DFT results

r²SCAN+rVV10 predicts that tetrakis(tert-butoxo)hafnium adsorbed on a full inhibitor layer of acetic acid (bound by AcOH + OH* → C2H3O2* + H2O; 3.4 per nm²) on OH-terminated amorphous SiO2 (4.1 OH nm⁻²) (1.45 nm² periodic slab model) (remark: one patch of a glass that a learned potential made; the slab has a lower form) has a d(Hf_mol···O_inh), shortest of 2.38 Å, a vertical distance of the precursor's Hf above the undisturbed layer's highest heavy atom of 0.9 Å and a Bader charge of the adsorbate of 0.04 e.

DFT (r2SCAN) predicts that an O atom (bonded to 1 In, 1 Ga and 1 Zn; 2.38 Å from the defect) at interstitial H (charge +1; as a hydroxyl; nearest metals Ga at 2.3 Å, Zn at 2.6 Å, Zn at 2.9 Å, Zn at 3.6 Å and Zn at 3.6 Å) in InGaZnO4 (amorphous, low density, 5.53 g/cm³) (remark: such values missed their lab check; a learned potential made the glass; includes a lasting rearrangement of the glass) has a ¹⁷O C_Q of 5.29 MHz and a quadrupole asymmetry parameter η of 0.47.